DFT results

Task: estimate the LDA result for SnWMoS<sub>6</sub> (space group Cm).
Answer: calculated VBM–CBM gap 0.38 eV

Q: What does B3PW91 give for AgAl<sub>3</sub>As<sub>2</sub>Te<sub>2</sub> (space group P-4m2)?
A: The calculated VBM–CBM gap is 1.99 eV.

Task: estimate the HSE06+D3(BJ) result for InSbSe (space group Pm).
Answer: calculated VBM–CBM gap 1.43 eV

Q: What does HSE06 give for CsCa<sub>4</sub>P<sub>2</sub>As (space group P4/mmm)?
A: The calculated VBM–CBM gap is 1.29 eV.